* MnGa₄(211) [Im3̄m]: r²SCAN surface energy per unit area 1.15 J/m^2
* ScPt₂Si(110) [Cmcm]: r²SCAN+rVV10 surface energy per unit area 2.10 J/m^2